Relaxed structures from a DFT study of Ca on Al's site next to Mg on Al's site in AlN (P63mc)

They can include metastable forms and reference structures, such as a clean host or a free molecule. Learned potentials proposed many of the starting structures, and made any amorphous part.

A periodic cell (Al148CaMgN150, charge +1, net moment 1 μB), relaxed in HSE06:
300
Lattice="15.5237 0 0 -7.7618 13.4439 0 0 0 14.9044" pbc="T T T"
N 1.55 9.462 1.767
N -0.345 12.745 1.767
N 0.008 1.798 1.894
N 3.1 1.798 1.892
N 6.18 1.823 1.884
N 9.312 1.794 1.901
N 12.457 1.84 1.89
N -1.543 4.485 1.893
N 1.554 4.475 1.892
N 4.652 4.479 1.891
N 7.757 4.485 1.898
N 10.869 4.486 1.895
N -0.012 7.127 1.884
N 3.116 7.13 1.884
N -3.103 7.17 1.894
N 6.209 7.165 1.898
N 9.314 7.171 1.894
N -4.656 9.861 1.894
N -1.541 9.866 1.889
N 4.657 9.857 1.901
N 7.766 9.86 1.895
N -6.202 12.555 1.893
N -3.148 12.56 1.884
N 6.269 12.558 1.89
N 3.411 12.725 1.909
Ca 1.535 11.642 2.226
Al 1.552 0.901 2.481
Al 4.639 0.908 2.484
Al 13.986 0.905 2.48
Al 7.73 1.024 2.524
Al 10.915 1.024 2.526
Al 0.003 3.583 2.481
Al 3.101 3.584 2.482
Al 6.199 3.612 2.487
Al 9.315 3.608 2.484
Al 12.432 3.614 2.486
Al -1.57 6.253 2.489
Al 1.553 6.253 2.484
Al 4.675 6.253 2.487
Al 7.766 6.277 2.484
Al 10.863 6.277 2.48
Al -0.089 8.865 2.523
Al 3.199 8.872 2.524
Al -3.122 8.953 2.48
Al 6.229 8.952 2.484
Al 9.314 8.959 2.48
Al -4.684 11.647 2.489
Al -1.682 11.624 2.523
Al 4.791 11.63 2.526
Al 7.793 11.649 2.486
N 1.554 0.896 4.378
N 4.658 0.896 4.379
N 7.761 0.9 4.391
N 10.867 0.912 4.403
N 13.971 0.897 4.381
N 0 3.587 4.378
N 3.105 3.586 4.378
N 6.208 3.585 4.381
N 9.313 3.586 4.38
N 12.421 3.591 4.383
N -1.551 6.277 4.382
N 1.553 6.276 4.379
N 4.656 6.274 4.381
N 7.763 6.275 4.379
N 10.867 6.277 4.377
N -3.099 8.966 4.376
N -0.001 8.962 4.389
N 3.107 8.961 4.391
N 6.21 8.962 4.38
N 9.317 8.963 4.377
N 4.671 11.645 4.403
N -4.654 11.652 4.382
N -1.554 11.652 4.389
N 7.768 11.651 4.383
N 1.554 11.653 4.484
Al 0.002 1.794 4.966
Al 3.101 1.795 4.968
Al 6.2 1.798 4.984
Al 9.315 1.802 4.993
Al 12.43 1.802 4.985
Al -1.549 4.482 4.972
Al 1.552 4.478 4.968
Al 4.654 4.48 4.973
Al 7.762 4.485 4.97
Al 10.868 4.486 4.969
Al -3.107 7.17 4.969
Al 0.002 7.161 4.984
Al 3.104 7.16 4.984
Al 6.212 7.169 4.97
Al 9.315 7.171 4.967
Al -4.658 9.858 4.969
Al -1.555 9.858 4.991
Al 1.555 9.867 5.006
Al 4.665 9.856 4.993
Al 7.766 9.858 4.969
Al 0.008 12.547 5.006
Al 3.108 12.55 4.995
Al -6.208 12.551 4.972
Al -3.113 12.555 4.984
Al 6.223 12.554 4.985
N 0.001 1.794 6.861
N 3.104 1.793 6.862
N 6.208 1.795 6.872
N 9.313 1.792 6.882
N 12.42 1.796 6.875
N -1.552 4.482 6.864
N 1.552 4.481 6.862
N 4.656 4.481 6.865
N 7.761 4.482 6.863
N 10.866 4.483 6.862
N -3.106 7.171 6.862
N -0.001 7.17 6.872
N 3.105 7.168 6.872
N 6.209 7.17 6.863
N 9.314 7.171 6.862
N 1.552 9.847 6.895
N -4.657 9.858 6.862
N -1.551 9.86 6.879
N 4.656 9.858 6.882
N 7.763 9.858 6.862
N -6.209 12.549 6.864
N -3.106 12.548 6.872
N 6.212 12.548 6.875
N -0.011 12.554 6.895
N 3.116 12.555 6.889
Al 1.551 0.898 7.451
Al 4.653 0.9 7.456
Al 7.757 0.901 7.471
Al 10.871 0.897 7.472
Al 13.975 0.899 7.456
Al 0 3.584 7.451
Al 3.103 3.585 7.451
Al 6.209 3.59 7.454
Al 9.314 3.591 7.455
Al 12.418 3.59 7.454
Al -1.557 6.272 7.453
Al 1.552 6.269 7.456
Al 4.66 6.272 7.454
Al 7.763 6.275 7.451
Al 10.865 6.275 7.452
Al -3.11 8.96 7.455
Al -0.001 8.958 7.471
Al 3.106 8.957 7.471
Al 6.214 8.96 7.455
Al 9.313 8.961 7.452
Al -4.661 11.649 7.453
Al 7.765 11.649 7.454
Al -1.557 11.654 7.471
Al 1.557 11.654 7.456
Al 4.66 11.656 7.472
N 1.551 0.897 9.345
N 4.652 0.899 9.347
N 13.974 0.898 9.345
N -0.001 3.584 9.345
N 3.103 3.585 9.346
N 6.209 3.588 9.347
N 9.313 3.591 9.346
N 12.416 3.588 9.346
N -1.557 6.272 9.346
N 1.552 6.269 9.347
N 4.658 6.273 9.347
N 7.762 6.274 9.346
N 10.864 6.274 9.347
N -3.111 8.959 9.347
N 6.213 8.96 9.346
N 9.313 8.961 9.347
N -4.661 11.649 9.346
N 7.763 11.648 9.346
N 7.757 0.897 9.364
N 10.867 0.893 9.368
N -0.003 8.96 9.365
N 3.103 8.959 9.364
N -1.557 11.652 9.365
N 1.553 11.652 9.368
N 4.654 11.654 9.368
Al 0 1.793 9.935
Al 3.099 1.794 9.933
Al 6.201 1.798 9.932
Al 9.314 1.801 9.93
Al 12.425 1.796 9.932
Al -1.554 4.479 9.931
Al 1.55 4.477 9.933
Al 4.655 4.481 9.932
Al 7.761 4.484 9.934
Al 10.866 4.483 9.936
Al -3.109 7.167 9.933
Al -0.003 7.159 9.929
Al 3.105 7.161 9.932
Al 6.211 7.169 9.934
Al 9.312 7.17 9.934
Al -4.663 9.857 9.933
Al -1.563 9.853 9.929
Al 1.551 9.859 9.945
Al 4.664 9.855 9.93
Al 7.762 9.858 9.936
Al -6.213 12.549 9.931
Al -0.001 12.548 9.945
Al -3.117 12.552 9.929
Al 6.215 12.552 9.932
Al 3.103 12.547 9.971
N 0.001 1.794 11.831
N 3.099 1.794 11.83
N 6.196 1.8 11.826
N 9.306 1.808 11.816
N 12.431 1.801 11.819
N -1.551 4.479 11.825
N 1.551 4.477 11.83
N 4.653 4.48 11.828
N 7.758 4.484 11.829
N 10.865 4.482 11.832
N -3.109 7.167 11.83
N -0.004 7.152 11.821
N 3.104 7.156 11.826
N 6.21 7.166 11.829
N 9.312 7.17 11.831
N 4.666 9.845 11.816
N -4.662 9.858 11.83
N -1.568 9.851 11.821
N 7.761 9.858 11.832
N -6.211 12.551 11.825
N -3.123 12.554 11.821
N 6.222 12.555 11.819
N 1.546 9.849 11.858
N -0.012 12.548 11.858
N 3.096 12.543 11.898
Al 1.549 0.896 12.414
Al 4.648 0.9 12.409
Al 7.757 0.922 12.386
Al 10.868 0.938 12.416
Al 13.972 0.897 12.415
Al -0.002 3.583 12.414
Al 3.102 3.584 12.413
Al 6.206 3.592 12.411
Al 9.31 3.594 12.419
Al 12.421 3.589 12.415
Al -1.56 6.265 12.41
Al 1.55 6.265 12.409
Al 4.661 6.268 12.411
Al 7.761 6.274 12.416
Al 10.862 6.272 12.417
Al -0.026 8.938 12.382
Al 3.125 8.947 12.386
Al -3.118 8.955 12.414
Al 6.215 8.956 12.419
Al 9.31 8.961 12.417
Al -1.587 11.642 12.382
Al 4.694 11.633 12.416
Al -4.669 11.651 12.41
Al 7.765 11.652 12.415
Al 1.529 11.639 12.451
N 1.553 0.898 14.314
N 4.652 0.899 14.312
N 7.752 0.93 14.284
N 13.973 0.898 14.316
N 10.867 1.057 14.272
N 0.002 3.586 14.314
N 3.104 3.585 14.313
N 6.204 3.595 14.31
N 9.298 3.615 14.319
N 12.431 3.616 14.31
N -1.562 6.266 14.308
N 1.551 6.269 14.312
N 4.662 6.265 14.31
N 7.762 6.274 14.315
N 10.863 6.277 14.315
N -0.048 8.912 14.277
N 3.129 8.938 14.284
N 6.227 8.934 14.319
N -3.116 8.957 14.316
N 9.315 8.959 14.315
N -4.669 11.647 14.307
N -1.621 11.636 14.277
N 4.796 11.572 14.272
N 7.794 11.648 14.31
N 1.419 11.575 14.399
Al 1.528 9.761 14.744
Al -0.098 12.577 14.744
Mg 3.149 12.574 14.727
Al 0 1.793 14.898
Al 3.098 1.797 14.897
Al 6.196 1.81 14.882
Al 9.317 1.823 14.883
Al 12.425 1.825 14.886
Al -1.548 4.483 14.896
Al 1.552 4.474 14.897
Al 4.653 4.479 14.894
Al 7.754 4.492 14.899
Al 10.867 4.485 14.893
Al -0.015 7.138 14.883
Al -3.11 7.164 14.894
Al 3.113 7.15 14.882
Al 6.214 7.159 14.899
Al 9.312 7.169 14.897
Al 4.684 9.847 14.883
Al -4.666 9.858 14.894
Al -1.568 9.851 14.873
Al 7.765 9.859 14.893
Al 6.24 12.538 14.886
Al -6.206 12.551 14.896
Al -3.14 12.552 14.883

A periodic cell (Al148CaMgN150, net moment 2 μB), relaxed in HSE06:
300
Lattice="15.5237 0 0 -7.7618 13.4439 0 0 0 14.9044" pbc="T T T"
Al 9.313 1.794 0.002
Al 7.76 4.481 -0.001
Al 6.209 7.169 0.002
Al 1.553 9.86 0.025
Al 6.21 12.548 0.003
N -0.001 1.789 1.896
N 3.101 1.791 1.894
N 6.203 1.796 1.891
N 9.312 1.792 1.898
N 12.42 1.791 1.892
N -1.558 4.463 1.884
N 1.55 4.47 1.894
N 4.656 4.475 1.891
N 7.76 4.481 1.896
N 10.863 4.479 1.893
N -0.011 7.131 1.856
N 3.107 7.149 1.879
N -3.115 7.165 1.884
N 6.208 7.169 1.898
N 9.31 7.169 1.893
N -4.676 9.864 1.884
N -1.592 9.869 1.856
N 4.67 9.867 1.884
N 7.761 9.862 1.892
N -6.213 12.549 1.896
N 6.211 12.549 1.9
N -3.116 12.552 1.894
N -0.018 12.561 1.879
N 3.118 12.556 1.883
N 1.535 9.85 1.977
Al -0.065 8.926 2.343
Al 1.551 0.896 2.481
Al 4.654 0.9 2.479
Al 7.754 0.905 2.484
Al 10.869 0.901 2.486
Al 13.97 0.896 2.483
Al -0.003 3.579 2.48
Al 3.106 3.581 2.479
Al 6.208 3.585 2.482
Al 9.311 3.585 2.484
Al 12.413 3.578 2.478
Al -1.571 6.251 2.452
Al 1.556 6.264 2.462
Al 4.661 6.263 2.484
Al 7.759 6.272 2.484
Al 10.857 6.269 2.48
Al 3.149 8.934 2.485
Al -3.135 8.958 2.452
Al 6.214 8.963 2.486
Al 9.305 8.962 2.478
Al -4.664 11.653 2.48
Al -1.559 11.66 2.462
Al 1.549 11.705 2.484
Al 4.657 11.652 2.486
Al 7.76 11.651 2.483
N -0.385 8.741 4.246
N -1.602 6.224 4.347
N 3.297 8.846 4.328
N -3.173 8.945 4.347
N 1.548 11.878 4.328
N 1.553 0.897 4.379
N 4.653 0.903 4.377
N 7.738 0.946 4.38
N 10.886 0.939 4.38
N 13.975 0.899 4.383
N 0 3.584 4.381
N 3.108 3.578 4.377
N 6.211 3.586 4.378
N 9.312 3.591 4.38
N 12.411 3.582 4.374
N 4.688 6.229 4.38
N 1.563 6.27 4.363
N 7.765 6.269 4.38
N 10.854 6.267 4.377
N 6.256 8.959 4.38
N 9.307 8.958 4.374
N -4.658 11.653 4.381
N -1.551 11.663 4.363
N 4.658 11.652 4.388
N 7.765 11.654 4.383
Ca 1.436 9.793 4.943
Al 0.003 1.789 4.968
Al 3.101 1.791 4.968
Al 6.196 1.81 4.971
Al 9.314 1.801 4.963
Al 12.428 1.802 4.97
Al -1.568 4.447 4.971
Al 1.562 4.468 4.968
Al 4.665 4.462 4.971
Al 7.76 4.481 4.966
Al 10.862 4.478 4.966
Al -0.043 7.006 4.986
Al 3.155 7.132 4.962
Al -3.125 7.159 4.962
Al 6.216 7.167 4.963
Al 9.309 7.168 4.966
Al 4.701 9.843 4.96
Al -4.695 9.863 4.971
Al -1.716 9.905 4.986
Al 7.774 9.863 4.97
Al 6.211 12.549 4.969
Al -6.211 12.552 4.968
Al -3.112 12.564 4.968
Al -0.008 12.611 4.961
Al 3.113 12.594 4.96
N 0.003 7.035 6.819
N -1.668 9.93 6.819
N 0.002 1.79 6.865
N 3.103 1.792 6.865
N 6.203 1.8 6.87
N 9.314 1.797 6.867
N 12.426 1.798 6.868
N -1.564 4.457 6.864
N 1.567 4.46 6.864
N 4.66 4.473 6.87
N 7.761 4.481 6.865
N 10.866 4.482 6.865
N -3.103 7.172 6.861
N 3.114 7.16 6.871
N 6.213 7.168 6.867
N 9.314 7.17 6.865
N -4.684 9.862 6.864
N 4.691 9.86 6.869
N 7.769 9.863 6.868
N -6.211 12.552 6.865
N -3.116 12.572 6.864
N -0.004 12.562 6.871
N 3.122 12.577 6.869
N 6.213 12.55 6.868
N 1.66 9.921 7.181
Al 0.003 3.582 7.449
Al 10.867 6.275 7.45
Al -4.659 11.656 7.449
Al 1.553 0.897 7.452
Al 4.652 0.906 7.456
Al 7.755 0.913 7.456
Al 10.876 0.918 7.455
Al 13.974 0.898 7.452
Al 3.11 3.577 7.456
Al 6.212 3.587 7.457
Al 9.313 3.589 7.451
Al 12.414 3.581 7.457
Al -1.554 6.248 7.452
Al 1.555 6.253 7.456
Al 4.668 6.26 7.456
Al 7.764 6.272 7.451
Mg -0.095 8.908 7.521
Al 3.209 8.923 7.514
Al -3.128 8.975 7.452
Al 6.232 8.961 7.455
Al 9.308 8.96 7.457
Al -1.57 11.664 7.456
Al 4.662 11.654 7.454
Al 7.764 11.654 7.452
Al 1.569 11.762 7.514
N 1.553 0.897 9.35
N 0.001 3.584 9.348
N 9.314 3.587 9.349
N 7.764 6.274 9.349
N 10.868 6.275 9.347
N -4.658 11.653 9.348
N 4.656 0.9 9.353
N 7.761 0.901 9.354
N 10.869 0.902 9.354
N 13.972 0.898 9.35
N 3.107 3.583 9.353
N 6.212 3.587 9.353
N 12.418 3.586 9.353
N -1.549 6.273 9.354
N 1.555 6.271 9.36
N 4.66 6.271 9.354
N -3.104 8.967 9.354
N 3.126 8.955 9.396
N 6.216 8.962 9.354
N 9.314 8.961 9.353
N -1.554 11.656 9.36
N 1.556 11.674 9.396
N 4.658 11.652 9.357
N 7.763 11.652 9.35
N 0.003 8.965 9.525
Al 0.001 1.793 9.935
Al 3.103 1.792 9.939
Al 6.208 1.796 9.939
Al 9.315 1.797 9.938
Al 12.422 1.796 9.938
Al -1.552 4.48 9.935
Al 1.553 4.477 9.936
Al 4.659 4.479 9.939
Al 7.763 4.483 9.937
Al 10.866 4.483 9.935
Al -3.102 7.172 9.933
Al 6.213 7.169 9.938
Al 9.316 7.169 9.935
Al -4.658 9.861 9.935
Al 7.766 9.861 9.938
Al -6.209 12.549 9.935
Al -3.108 12.551 9.936
Al 6.213 12.55 9.936
Al 0.004 7.165 9.973
Al 3.106 7.157 9.957
Al -1.555 9.865 9.973
Al 1.558 9.862 9.97
Al 4.675 9.866 9.959
Al -0.011 12.557 9.957
Al 3.119 12.561 9.959
N 0 1.791 11.832
N 3.103 1.792 11.834
N 6.208 1.794 11.834
N 9.314 1.795 11.834
N 12.42 1.792 11.834
N -1.554 4.475 11.832
N 1.554 4.475 11.833
N 4.657 4.48 11.834
N 7.762 4.482 11.833
N 10.865 4.481 11.832
N -3.108 7.169 11.832
N 6.211 7.17 11.834
N 9.312 7.169 11.832
N -4.664 9.861 11.832
N 7.761 9.861 11.834
N -6.211 12.549 11.832
N 6.211 12.549 11.832
N -3.11 12.553 11.833
N 0 7.152 11.872
N 3.107 7.169 11.851
N -1.568 9.868 11.872
N 1.57 9.87 11.87
N 4.663 9.86 11.85
N 0 12.551 11.851
N 3.109 12.553 11.85
Al 1.551 0.896 12.419
Al 4.655 0.899 12.419
Al 7.761 0.903 12.423
Al 10.867 0.903 12.424
Al 13.972 0.896 12.42
Al 0 3.582 12.417
Al 3.105 3.582 12.419
Al 6.21 3.586 12.42
Al 9.313 3.586 12.42
Al 12.416 3.583 12.416
Al -1.561 6.265 12.42
Al 1.557 6.262 12.426
Al 4.662 6.271 12.423
Al 7.762 6.273 12.42
Al 10.863 6.272 12.416
Al -3.118 8.96 12.42
Al 0.004 8.965 12.408
Al 3.11 8.964 12.44
Al 6.215 8.96 12.424
Al 9.311 8.962 12.416
Al -4.66 11.653 12.417
Al -1.561 11.662 12.426
Al 1.556 11.655 12.44
Al 4.663 11.655 12.427
Al 7.762 11.653 12.42
N 1.55 0.896 14.316
N 4.654 0.899 14.315
N 7.761 0.903 14.315
N 10.864 0.9 14.317
N 13.97 0.895 14.316
N -0.001 3.581 14.313
N 3.105 3.582 14.315
N 6.209 3.585 14.315
N 9.311 3.585 14.317
N 12.413 3.581 14.312
N -1.567 6.262 14.312
N 1.558 6.261 14.316
N 4.662 6.27 14.315
N 7.759 6.272 14.317
N 10.858 6.27 14.312
N -3.123 8.956 14.312
N -0.001 8.963 14.335
N 3.103 8.963 14.341
N 6.211 8.959 14.317
N 9.307 8.96 14.312
N -4.662 11.653 14.313
N -1.561 11.663 14.316
N 1.551 11.65 14.341
N 4.66 11.654 14.317
N 7.76 11.652 14.316
Al -0.002 1.79 14.903
Al 3.102 1.792 14.902
Al 6.207 1.795 14.901
Al 12.418 1.791 14.902
Al -1.557 4.47 14.895
Al 1.552 4.472 14.902
Al 4.657 4.478 14.901
Al 10.863 4.479 14.9
Al -0.004 7.148 14.866
Al -3.116 7.164 14.893
Al 3.108 7.16 14.898
Al 9.31 7.169 14.9
Al -4.67 9.861 14.895
Al -1.574 9.867 14.866
Al 4.665 9.863 14.903
Al 7.759 9.859 14.902
Al -6.213 12.548 14.903
Al -3.114 12.553 14.902
Al -0.007 12.557 14.898
Al 3.111 12.553 14.903

A periodic cell (Al148CaMgN150, charge -1, net moment 1 μB), relaxed in HSE06:
300
Lattice="15.5237 0 0 -7.7618 13.4439 0 0 0 14.9044" pbc="T T T"
Al 0.001 1.794 0
Al 3.104 1.795 0.001
Al 6.206 1.8 -0.001
Al -1.547 4.49 0
Al 1.554 4.481 0.001
Al 4.655 4.481 0
Al 7.752 4.489 0
Al -0.01 7.158 0.003
Al 3.109 7.165 -0.001
Al 6.21 7.159 0
Al -6.199 12.549 0
Al -3.121 12.546 0.003
N 1.553 9.578 1.808
N -0.244 12.69 1.808
N 0.008 1.798 1.899
N 3.098 1.798 1.898
N 6.173 1.846 1.896
N 9.306 1.796 1.904
N 12.459 1.845 1.892
N -1.548 4.484 1.899
N 1.553 4.474 1.898
N 4.654 4.48 1.897
N 7.756 4.489 1.902
N 10.863 4.485 1.9
N -0.028 7.118 1.899
N 3.132 7.113 1.896
N -3.111 7.168 1.899
N 6.213 7.162 1.902
N 9.312 7.169 1.898
N -4.663 9.856 1.899
N -1.554 9.859 1.894
N 4.655 9.852 1.904
N 7.762 9.856 1.9
N -6.206 12.552 1.899
N -3.165 12.551 1.899
N 6.274 12.557 1.892
N 3.486 12.769 1.872
Ca 1.627 11.695 2.325
Al 1.554 0.898 2.483
Al 4.651 0.899 2.476
Al 7.706 0.931 2.477
Al 13.983 0.904 2.481
Al 10.906 1.031 2.523
Al 0.002 3.587 2.483
Al 3.104 3.586 2.483
Al 6.198 3.604 2.49
Al 9.304 3.594 2.483
Al 12.43 3.617 2.488
Al -1.565 6.264 2.49
Al 1.551 6.268 2.477
Al 4.667 6.256 2.49
Al 7.764 6.276 2.487
Al 10.862 6.277 2.483
Al -0.007 8.914 2.474
Al 3.106 8.898 2.477
Al -3.103 8.964 2.479
Al 6.212 8.95 2.484
Al 9.314 8.958 2.483
Al -4.673 11.647 2.49
Al 4.793 11.62 2.523
Al 7.794 11.646 2.488
Al -1.599 11.671 2.474
N 1.552 0.896 4.383
N 4.654 0.898 4.381
N 7.756 0.905 4.386
N 10.869 0.916 4.405
N 13.971 0.897 4.385
N -0.001 3.586 4.383
N 3.104 3.586 4.383
N 6.207 3.592 4.389
N 9.312 3.589 4.384
N 12.42 3.592 4.387
N -1.558 6.272 4.389
N 1.551 6.272 4.381
N 4.661 6.27 4.389
N 7.763 6.276 4.385
N 10.864 6.276 4.382
N -3.106 8.963 4.381
N -0.001 8.958 4.384
N 3.108 8.954 4.386
N 6.211 8.96 4.385
N 9.314 8.961 4.382
N -4.662 11.649 4.389
N 4.674 11.645 4.405
N 7.767 11.65 4.387
N -1.558 11.654 4.384
N 1.567 11.661 4.585
Al 0.002 1.794 4.967
Al 3.105 1.793 4.966
Al 6.205 1.795 4.969
Al 9.303 1.795 4.98
Al 12.426 1.802 4.984
Al -1.551 4.484 4.972
Al 1.552 4.482 4.966
Al 4.655 4.481 4.974
Al 7.76 4.484 4.97
Al 10.864 4.484 4.969
Al -3.107 7.173 4.968
Al -0.001 7.171 4.967
Al 3.104 7.167 4.969
Al 6.21 7.168 4.97
Al 9.314 7.171 4.969
Al 4.653 9.85 4.98
Al -4.656 9.857 4.968
Al -1.548 9.862 4.962
Al 1.553 9.86 4.992
Al 7.763 9.857 4.969
Al -6.207 12.549 4.972
Al -3.105 12.548 4.967
Al 0.001 12.549 4.992
Al 3.116 12.555 5.018
Al 6.221 12.55 4.984
N 0.002 1.794 6.864
N 3.102 1.794 6.864
N 6.204 1.798 6.867
N 9.313 1.794 6.878
N 12.423 1.8 6.877
N -1.552 4.482 6.867
N 1.552 4.48 6.864
N 4.655 4.481 6.869
N 7.761 4.484 6.867
N 10.866 4.484 6.865
N -3.108 7.17 6.865
N -0.003 7.165 6.866
N 3.106 7.164 6.867
N 6.21 7.169 6.866
N 9.314 7.171 6.866
N 1.553 9.835 6.895
N -4.659 9.858 6.865
N -1.554 9.859 6.866
N 4.657 9.858 6.878
N 7.763 9.858 6.865
N -6.21 12.55 6.867
N -3.111 12.549 6.866
N 6.217 12.549 6.877
N -0.022 12.561 6.896
N 3.134 12.565 6.907
Al 4.655 0.897 7.449
Al -1.554 6.275 7.45
Al 1.551 6.273 7.449
Al -3.105 8.963 7.449
Al -4.658 11.651 7.45
Al 1.554 11.653 7.418
Al 1.553 0.898 7.452
Al 7.754 0.901 7.462
Al 10.871 0.903 7.474
Al 13.975 0.899 7.456
Al 0.001 3.586 7.452
Al 3.103 3.585 7.452
Al 6.208 3.587 7.452
Al 9.313 3.589 7.453
Al 12.419 3.592 7.455
Al 4.657 6.273 7.452
Al 7.762 6.275 7.453
Al 10.866 6.275 7.453
Al -0.003 8.958 7.457
Al 3.104 8.955 7.462
Al 6.211 8.961 7.453
Al 9.314 8.962 7.453
Al 7.767 11.649 7.455
Al -1.558 11.653 7.457
Al 4.664 11.653 7.474
N 1.552 0.897 9.348
N 4.653 0.898 9.344
N 13.976 0.9 9.346
N 0 3.585 9.348
N 3.103 3.585 9.348
N 6.208 3.588 9.347
N 9.313 3.593 9.345
N 12.418 3.591 9.347
N -1.556 6.273 9.345
N 1.552 6.271 9.344
N 4.658 6.273 9.347
N 7.762 6.275 9.349
N 10.865 6.275 9.349
N -3.11 8.96 9.344
N 6.215 8.959 9.345
N 9.313 8.962 9.349
N -4.66 11.65 9.345
N 7.766 11.649 9.347
N 1.555 11.654 9.34
N 7.757 0.902 9.354
N 10.868 0.899 9.369
N -0.006 8.959 9.352
N 3.106 8.957 9.354
N -1.559 11.65 9.352
N 4.66 11.652 9.368
Al 0.001 1.794 9.939
Al 3.104 1.793 9.937
Al 6.205 1.795 9.935
Al 9.309 1.8 9.932
Al 12.425 1.797 9.935
Al -1.552 4.483 9.935
Al 1.552 4.482 9.937
Al 4.656 4.482 9.935
Al 7.761 4.483 9.936
Al 10.865 4.483 9.939
Al -3.106 7.171 9.935
Al -0.001 7.167 9.931
Al 3.103 7.166 9.935
Al 6.209 7.17 9.936
Al 9.313 7.17 9.938
Al -4.658 9.859 9.935
Al -1.557 9.857 9.931
Al 1.551 9.863 9.93
Al 4.66 9.852 9.932
Al 7.761 9.858 9.938
Al -6.209 12.548 9.935
Al -3.109 12.55 9.931
Al 0.002 12.545 9.93
Al 6.216 12.551 9.935
Al 3.097 12.544 9.962
N 0.004 1.796 11.834
N 3.103 1.794 11.833
N 6.199 1.797 11.826
N 9.302 1.808 11.812
N 12.435 1.804 11.817
N -1.55 4.483 11.828
N 1.552 4.48 11.833
N 4.654 4.481 11.829
N 7.758 4.485 11.83
N 10.865 4.483 11.834
N -3.107 7.169 11.831
N -0.002 7.159 11.821
N 3.103 7.16 11.826
N 6.21 7.166 11.83
N 9.313 7.17 11.834
N 4.664 9.842 11.812
N -4.66 9.858 11.831
N -1.562 9.854 11.819
N 1.548 9.852 11.827
N 7.762 9.858 11.834
N -0.009 12.549 11.827
N -6.207 12.55 11.828
N -3.116 12.553 11.821
N 6.227 12.557 11.817
N 3.099 12.545 11.879
Al 1.553 0.896 12.421
Al 4.655 0.896 12.42
Al 7.76 0.904 12.404
Al 10.865 0.934 12.412
Al 13.972 0.897 12.419
Al 0 3.587 12.42
Al 3.104 3.585 12.42
Al 6.207 3.586 12.418
Al 9.309 3.588 12.425
Al 12.422 3.59 12.421
Al -1.553 6.273 12.418
Al 1.55 6.274 12.42
Al 4.656 6.272 12.418
Al 7.76 6.273 12.421
Al 10.866 6.274 12.422
Al -3.108 8.962 12.421
Al -0.011 8.953 12.403
Al 3.11 8.958 12.404
Al 6.209 8.958 12.425
Al 9.313 8.963 12.422
Al -1.567 11.648 12.403
Al 4.688 11.633 12.411
Al -4.659 11.652 12.418
Al 7.767 11.653 12.421
Al 1.523 11.635 12.466
N 1.554 0.899 14.318
N 4.653 0.898 14.318
N 7.755 0.925 14.287
N 13.975 0.899 14.319
N 10.869 1.064 14.259
N 0.002 3.587 14.318
N 3.104 3.585 14.317
N 6.203 3.593 14.312
N 9.298 3.616 14.321
N 12.434 3.619 14.313
N -1.559 6.27 14.311
N 1.551 6.27 14.318
N 4.66 6.266 14.312
N 7.761 6.274 14.317
N 10.864 6.278 14.318
N -0.041 8.921 14.283
N 3.125 8.943 14.287
N 6.227 8.934 14.321
N -3.115 8.957 14.317
N 9.315 8.959 14.318
N -4.664 11.649 14.311
N -1.61 11.638 14.283
N 4.803 11.571 14.259
N 7.798 11.648 14.313
N 1.426 11.579 14.356
Mg 3.143 12.571 14.73
Al 9.313 1.811 14.888
Al 12.42 1.823 14.886
Al 10.865 4.484 14.899
Al -3.106 7.169 14.902
Al 9.312 7.17 14.902
Al 1.527 9.783 14.874
Al 4.672 9.85 14.888
Al -4.659 9.86 14.902
Al -1.555 9.858 14.892
Al 7.763 9.858 14.899
Al 6.236 12.534 14.886
Al -0.079 12.565 14.874
